Formula	Space group	System	Method	Remark	Result
splitting of SiIOH* into OH* and SiI* on the tetragonal MoSi₂(112) surface with silicon as the outermost layer	-	-	rev-vdW-DF2	-	breaking O-Si bond distance at the TS 1.77 Å; abs(ν_imag) at the TS, rigid slab 114 cm⁻¹; net charge on the adsorbate at the saddle point (Bader partitioning) -0.30 e; zero-point vibrational energy correction to the forward reaction barrier -0.02 eV
reaction Al(CH3)(Cp)* → Al(CH3)* + (Cp)* on Al-terminated Ni2Al3(10-11)	-	-	harmonic transition-state theory on rev-vdW-DF2	this method missed its lab check on barriers	log10(k_f/s⁻¹) at 200 °C 11.2; log10(k_f/s⁻¹) at 300 °C 11.6; log10(k_f/s⁻¹) at 400 °C 11.8; 300 °C reverse rate constant per site at unit coverages, log10(k/s⁻¹) 2.7
germanium	-	Oᵢ–N(Ge) center, at the measured lattice, charge +1, Cs symmetry, local vibrational mode: the highest of 5, an asymmetric Ge-O-Ge stretch	r2SCAN	-	mode frequency (harmonic) 850 cm⁻¹; harmonic wavenumber for a supercell of 64 lattice sites with single-k-point sampling 856 cm⁻¹; harmonic LVM frequency with the defect's ¹⁶O replaced by ¹⁸O 806 cm⁻¹
BN	F-43m	C on B's site next to Mg on B's site, charge -1, spin 1/2, about C1 symmetry, nucleus: B with 4 N at 1.50 to 1.58 Å, 2.36 Å from the atom with the most spin	PBEsol on HSE06 geometries	this charge is never the stable one	isotropic ¹¹B hyperfine coupling constant 22.4 MHz; dipolar hyperfine coupling T of ¹¹B (A∥ = a_iso + 2T) 1.70 MHz; ¹¹B quadrupolar coupling constant C_Q -0.34 MHz; atomic spin population (Voronoi partitioning) 0.022 electrons
α-cristobalite SiO2(101) with 4.9 single silanols per nm²	-	band of the Hf-Cl stretch of Cl bonded to Hf (one mode per cell) at the reacting site after the step Hf-O-H* + HfCl4 → Hf-O-HfCl3* + HCl (earlier: HfCl4 binds at O-H and loses Cl as HCl, then H2O replaces the grafted group's Cl with OH, releasing HCl (three times)), 1.6 nm² cell	PBEsol	not checked against measurements; the product may have lower forms; less sure, as it couples to atoms that were held	surface-normal component of the infrared intensity per cell 0.5 km/mol
diffusion of Sn along the Σ11 (113)[1-10] symmetric tilt GB in fcc Rh	-	-	r2SCAN	this method missed its lab check	energy of substitutional Sn relative to the lowest-energy Sn configuration there 0.00 eV; energy difference between the substitutional Sn–vacancy pair on Rh sites and the most stable state of Sn there 1.01 eV
V_O + H near the interface of o-Hf₀.₅Zr₀.₅O₂(100) on amorphous SiO₂	-	depth into orthorhombic Hf₀.₅Zr₀.₅O₂ from interface 1: 1.8 Å	r2SCAN	one site in one model; the defect moves or rebonds away from this site; the passivant doesn't stay bonded at the defect; a nearby site is lower; a lower state of another sort isn't counted; includes a wider rearrangement of the stack; its depth differs with its charge; not checked against measurements	binding energy (positive if bound) relative to interstitial H 6.2 Å into the orthorhombic Hf0.5Zr0.5O2 (Fermi level at the VBM of orthorhombic Hf0.5Zr0.5O2) -0.31 eV; binding energy (positive if bound) relative to interstitial H 6.2 Å into the orthorhombic Hf0.5Zr0.5O2 (Fermi level at mid-gap of orthorhombic Hf0.5Zr0.5O2) -0.31 eV
rutile tin dioxide	P4₂/mnm	Os(Sn) defect, total magnetic moment 0 μB for q = +2 and 1 μB for q = +1, metastable configuration at q = +1	DD-r²SCAN	a lower electronic state was found; such values missed their lab check	Franck–Condon energy E_FC in final charge state +2, from the ground-state geometry of initial charge state +1 0.89 eV; HR factor, q = +2, starting at the q = +1 geometry 18; effective vibrational energy ħΩ of the charge +2 state along the +2/+1 configuration coordinate 41 meV; Franck–Condon energy E_FC in final charge state +1, from the ground-state geometry of initial charge state +2 0.91 eV; HR factor, q = +1, starting at the q = +2 geometry 19; effective vibrational energy ħΩ of the charge +1 state along the +2/+1 configuration coordinate 42 meV